formula, symmetry, system, functional, remark, result
NiF₂(110), -, "reaction Ni(hfac)2* → Ni vacancy + Ni(hfac)2(g) at a top Ni atom (originally bonded to 5 F), 1.20 nm² cell", RPBE//r²SCAN+rVV10, not checked against measurements; a structure isn't fully relaxed; another spin state is close in energy; crowded by its periodic images, etch product desorption energy -1.57 eV
otherwise H-covered Si(110), -, "band of the Si-H stretch of SiH bonded to three Si (2 modes per cell) beside the reacting site before the step Ga(CH3)3(g) → Ga(CH3)2* + CH3* (at two bonded surface atoms (bare Si and bare Si)), 1.3 nm² cell", rev-vdW-DF2, -, mean length of the bonds involved in the stretch 1.506 angstrom
bare Rh(111), -, "ordered monolayer of the alkyne C8H6 (R-C≡CH → RCC* + ½ H2, R = phenyl), 3.22 molecules per nm², 1 per cell", rev-vdW-DF2, this kind of calculation missed its lab check; such tilts were far too large, chain tilt angle from the surface normal 25 °
Al(111) (clean surface), -, "C atom (in CO; bonded to O, and to Al of the surface) of the adsorbed product of the step CoCp(CO)2 → Co(C5H5)(CO)* + CO*, coverage 0.91 per nm²", r²SCAN+rVV10, the product may have lower forms, "r(C-O) 1.15 angstrom; distance from adsorbate C to the bonded surface Al atom 2.00 angstrom; height along the surface normal, measured from the adsorbate-free slab's topmost heavy atom 2.0 angstrom"
unmodified cobalt (0001), -, "ordered monolayer of the phosphonic acid C18H39O3P (R-PO(OH)2 → RPO3* + H2, R = octadecyl), 3.17 molecules per nm², 1 per cell", rev-vdW-DF2, -, total number of gauche linkages in the tails 0 per cell; ⟨N_bonds⟩ (molecule–surface) 6 per molecule; average distance from the adsorbate's O to the surface Co atoms it is bonded to 2.15 angstrom
pristine Mo(110) after an uptake of 1.2 H atoms nm⁻², -, "recoil ejection of MoH from the surface, kick along the outward normal to the group MoH as a whole with ligands that it shared with its neighbours, which has 10 Mo-Mo and 2 H-Mo bonds to the surface and whose Mo lies 1.11 Å below the highest atom, 0.84 nm² cell at 0 K, one trajectory after a recoil of 7.852 eV, the departing fragment being the kicked atoms with any ligands that hung on them, less any that have broken away", r²SCAN molecular dynamics, -, M_frag (atomic spheres) at 143.29 fs 4.46 μ_B; M_frag (atomic spheres) at 186.95 fs 4.53 μ_B; M_frag (atomic spheres) at 236.82 fs 4.55 μ_B
zinc-blende CdTe, -, "missing Cd atom, net spin 1 μB at charge -1 and 0 μB at charge -2", r²SCAN, one charge is never the lowest (negative U), total mass-weighted distortion ΔQ (-1/-2) 2.49 amu^½ Å; peak atomic displacement for the -1/-2 charge-state pair 0.09 angstrom
a-In–Ga–Zn–O with cation ratio In:Ga:Zn = 2:3:1, -, "Zn atom (bonded to 4 O; 3.38 Å from the defect) at an O vacancy holding two H (charge +2; as one H on metal and a hydroxyl; the missing O was bonded to 2 In and 1 Ga; nearest metals Ga at 1.8 Å, In at 2.1 Å, In at 2.5 Å, Ga at 2.9 Å and Zn at 3.1 Å)", r²SCAN, such values missed their lab check; a learned potential made the glass, C_Q (e²qQ/h) of ⁶⁷Zn 9.7 MHz; quadrupole asymmetry parameter η 0.72
wurtzite GaN, -, "F at an interstitial site neighboring B incorporated on the Ga sublattice, charge 0, spin 1/2, about Cs symmetry, nucleus: Ga with 4 N at 1.92 to 1.95 Å, 1.92 Å from the atom with the most spin", PBEsol on HSE06 geometries, -, e²qQ/h for ⁶⁹Ga 24.4 MHz; spin density integrated over the atom's Voronoi cell 0.008 electrons
H:Si₀.₅Ge₀.₅(100)-(2×1) with both atoms of every dimer singly H-terminated, -, "N atom (in C6H18N3Sn; bonded to 2 C and Sn; one of 3 alike) of the adsorbed product of the step Si-H* + Sn(NMe2)4 → Si-Sn(NMe2)3* + HNMe2, coverage 0.82 per nm²", PBEsol ΔSCF on r²SCAN+rVV10 geometries, not checked against measurements; one random arrangement of the alloy; the product may have lower forms, ΔBE(N 1s) relative to N bound to 2 C and Sn in TDMASn vapor -1.36 eV
beta-Ga₂O₃, C2/m, "Li incorporated on the Ga sublattice neighboring In incorporated on the Ga sublattice, charge -1, spin 1/2, on the Ga site with 4 O at a mean 1.84 Å and the Ga site with 6 O at a mean 2.00 Å, about C1 symmetry, nucleus: Ga with 4 O at 1.78 to 1.88 Å, 3.23 Å from the atom with the most spin", HSE06, the isotropic part lacks core polarization, isotropic hf interaction constant a of ⁶⁹Ga -7.71 MHz; axial hyperfine coupling constant b of ⁶⁹Ga (with A∥ = a + 2b) 0.45 MHz
O vacancy in the near-interface region of amorphous HfO₂ on a single MoS₂ layer, -, "6.1 Å into the amorphous HfO2 from interface 2, at a site bonded to 3 Hf, Fermi level at the VBM of monolayer MoS2, against O2 molecules", HSE06+D3(BJ), one site in one model; not converged with the cell's size; a lower structure may be missing; not checked against measurements, defect formation energy in charge state +2 -0.28 eV
monoclinic O₂Zr, -, "Ta incorporated on the Zr sublattice neighboring Ga incorporated on the Zr sublattice, charge 0, atom: Ta with 7 O at 1.94 to 2.28 Å, part of the defect", r²SCAN ΔSCF, "such values missed their lab check, which had only other elements; the frozen core may make Ta's shifts 10 to 20% too large", Ta 4f core-level shift with respect to Ta_Zr in the +1 charge state -0.37 eV; initial-state contribution to the Ta 4f core-level shift relative to substitutional Ta on the Zr site in charge state +1 -0.38 eV; final-state component of the Ta 4f CLS (vs. Ta_Zr with q = +1) 0.01 eV
reaction HfH(cyclo[CCHCHCHCH])(NH)* → HfH(cyclo[CCHCHCHCH])* + NH* on Hf/N-terminated HfN(100), -, -, harmonic transition-state theory on rev-vdW-DF2, this method missed its lab check on barriers, "log10 k_fwd (s⁻¹) at 200 °C -11.9; log10 k_fwd (s⁻¹) at 300 °C -7.6; log10 k_fwd (s⁻¹) at 400 °C -4.6; log10(k_rev/s⁻¹) at 300 °C, per site at unit coverages 9.8"
CMo₂, Pbcn, "vacancy-mediated migration of Si, on Mo's site, paired with a vacancy of Mo, axes a < c < b", optB86b-vdW on r²SCAN geometries, the same calculation in r2SCAN missed its lab check, Q at fixed vacancy concentration 2.24 eV
Al₅O₁₂Y₃ garnet, -, Ag at an interstitial site, r²SCAN with HSE06 band edges, a lower state may be missing; less sure for a partly filled d or f shell; the host's gap may be too narrow, (2+/+) thermodynamic transition level above the valence band edge 1.58 eV; (2+/+) thermodynamic transition level below the conduction band edge 4.67 eV
tetragonal O₃SrTi, I4/mcm, "Re incorporated on the Ti sublattice, charge +1, spin 1, about C1 symmetry, nucleus: O with 1 Ti at 1.91 Å, 1 Re at 2.00 Å and 2 Sr at 2.75 to 2.77 Å, 2.0 Å from the atom with the most spin", r²SCAN on HSE06 geometries, some of the distortion may be the host's own; in a test radical the isotropic part was over 25% off the all-electron value, ¹⁷O A_iso -2.28 MHz; ¹⁷O dipolar hyperfine coupling T (A∥ = a_iso + 2T) 2.00 MHz
α-Al₂O₃, R-3c, "Be incorporated on the Al sublattice, charge +1, spin 1, about C1 symmetry, nucleus: Al with 6 O at 1.84 to 2.02 Å, 1.98 Å from the atom with the most spin", r²SCAN on HSE06 geometries, the isotropic part lacks core polarization, isotropic ²⁷Al HFCC -11.4 MHz; ²⁷Al dipolar hyperfine coupling b (A_∥ = a_iso + 2b) -0.29 MHz
zinc-blende InP, -, "missing P atom neighboring C incorporated on the P sublattice, in its lowest form at each charge", DD-r²SCAN, -, "lowest eigenvalue of the elastic dipole tensor in charge state 0 (positive for lattice expansion) -19.0 eV; intermediate eigenvalue of the elastic dipole tensor in charge state 0 (positive for lattice expansion) -12.4 eV; P_1 in the 0 charge state (elastic dipole principal values ordered P_1 ≥ P_2 ≥ P_3, positive for dilatation of the crystal) -9.1 eV"
"rearranged form of hydroxylated hexagonal La2O3(0001), with OH, after replacing 5.0 OH per nm² by Br", -, "removal of one surface atom as LaBr3(g), 1.20 nm² cell", rev-vdW-DF2//r²SCAN+rVV10, "not checked against measurements; a rebuilt layer, which a real surface needn't reach; an upper bound", "removal energy of the most easily removed site found, with surface species providing any ligands 6.14 eV"
"SiO₂(101) (α-cristobalite, single SiOH: 4.9 nm⁻²)", -, "C atom (in C6H8Ir; bonded to H, 2 C and Ir; one of 4 alike) of the adsorbed product of the step O-H* + Ir(MeCp)(chd) → O-Ir(chd)* + MeCpH (chd = 1,3-cyclohexadiene), coverage 0.61 per nm²", r²SCAN+rVV10, the product may have lower forms, "r(C-H) 1.09 angstrom; minimum C–C bond length 1.44 angstrom; maximum C–C bond length 1.51 angstrom; r(C-Ir) 2.07 angstrom; height along the surface normal, measured from the adsorbate-free slab's topmost heavy atom 2.5 angstrom"
Si2CN4, Aea2, K on C's site, HSE06, this charge state isn't settled, "shortest K–C bond length, q = +3 2.90 angstrom; K off-site displacement, q = +3 1.69 angstrom; shortest K–N bond length, q = +2 2.76 angstrom; K off-site displacement, q = +2 1.37 angstrom; shortest K–N bond length, q = 0 2.48 angstrom; K off-site displacement, q = 0 2.46 angstrom"
the reactant complex of the gas-phase protolysis Cu(dmap)2 + H2O2 → Cu(dmap)(OOH) + Hdmap, -, "doublet; Hdmap: 1-dimethylamino-2-propanol, dmap: 1-dimethylamino-2-propoxide", ωB97X-D3(BJ), -, r_H–O (bond formed during the reaction) 1.59 angstrom; hydrogen-oxygen bond order from Mayer analysis for the bond that the reaction forms 0.17
amorphous Zr2Al2O7, -, "reaction Zr-O + HBr → Zr-Br + H-O of one molecule with one Zr-O bond, at one 2.15 Å bond picked for a low transition state, with the attacked Zr bonded to 7 O, and the leaving O to 2 Al and 1 Zr at angles of 103° and 129° to the bond", PBE0-D3(BJ) on r²SCAN+rVV10 geometries, the same calculation in r2SCAN+rVV10 missed its lab check on reaction energies; a learned potential made the glass; other bonds change too; the search is unsure in glasses with a metal; the molecule splits at another bond first; the attacked bond doesn't fully break, reaction energy relative to the gas-phase molecule and the pristine glass (negative = exothermic) 0.15 eV
SiH(CH₃)₃ on O-precovered Ru(0001) (9.8 O/nm²), -, 1.02 nm² cell, r²SCAN+rVV10//rev-vdW-DF2, the same calculation in rev-vdW-DF2 missed its lab check on clean surfaces, adsorption energy E_ads (negative = bound) -1.50 eV
tetragonal (P42/nmc) Hf0.5Zr0.5O2 with uncompensated vacancies on 3.12% of the O sites, -, "clamped to the polar phase's (001) plane at -2% biaxial strain, in its own lowest orientation, one quasi-random Hf16Zr16O62 cell", r²SCAN+rVV10, -, average QTAIM atomic charge of Hf 2.73 e; average QTAIM atomic charge of Zr 2.55 e; average QTAIM atomic charge of O -1.36 e
the reaction Ni(cyclo[CCHCHCHCH])* → Ni* + cyclo[CCHCHCHCH]* on Ni(111), -, -, harmonic transition-state theory on r²SCAN+rVV10//rev-vdW-DF2, "the same calculation in rev-vdW-DF2 missed its lab check on barriers; an adsorbate's ring lies on the surface, and has nearly left its metal; the saddle has no imaginary mode on a rigid slab", log10 k_fwd (s⁻¹) at 200 °C 4.3; log10 k_fwd (s⁻¹) at 300 °C 5.7; log10 k_fwd (s⁻¹) at 400 °C 6.8
V_In with added H near the a-HfO₂/a-In₂O₃ interface, -, 0.8 Å into the amorphous In2O3 from interface 1, r²SCAN, one site in one model; includes a wider rearrangement of the stack; not checked against measurements, "dissociation energy for release of a free H atom, defect charge q = +2 in both initial and final states 4.78 eV; H binding energy with E_F at the valence band edge of a-In₂O₃ (free-atom reference, positive = bound) 4.78 eV"
β-Si₃N₄ (0001) surface without adsorbates, -, "C atom (in C2H5; bonded to 3 H and C) of reacted C2H6 (split into C2H5 (on Si) and H (on N)), coverage 0.67 per nm²", r²SCAN on r²SCAN+rVV10 geometries, "the surface is metastable, as it has a lower form; other products may be lower", "atoms-in-molecules (AIM) charge on C in the ground state 0.00 e; final-state Bader charge of C, including the core-hole charge -1.10 e; increase in the adsorbate's Bader electron population with the core hole (an overestimate of the charge transfer) 0.15"
a-In–Ga–Zn–O with cation ratio In:Ga:Zn = 1:2:1, -, "O atom (bonded to 2 Ga and 1 Zn; 3.97 Å from the defect) at an O vacancy holding one H (charge +1; as H on metal; the missing O was bonded to 2 Ga and 1 Zn; nearest metals Ga at 1.7 Å, Zn at 2.2 Å, Ga at 2.9 Å, Ga at 3.0 Å and Zn at 3.3 Å)", r²SCAN, such values missed their lab check; a learned potential made the glass; includes a lasting rearrangement of the glass, ¹⁷O quadrupole coupling C_Q (eQV_zz/h) -4.70 MHz; quadrupole asymmetry parameter η 0.56
bimolecular oxidative-addition reaction between MoI₄(g) and HI(g) producing MoHI₅(g), -, -, PW6B95-D3(BJ)//ωB97X-D3(BJ), the same calculation in ωB97M-V missed its lab check on transition metals' reaction enthalpies, enthalpy of reaction at 298 K 77.8 kJ mol⁻¹
unmodified iridium (111), -, "ordered monolayer of the phosphonic acid C10H6F17O3P (R-PO(OH)2 → RPO3H* + ½ H2, R = 1H,1H,2H,2H-perfluorodecyl), 2.62 molecules per nm², 1 per cell", rev-vdW-DF2, this kind of calculation missed its lab check; such changes were mostly too negative, work function change upon coating -1.35 eV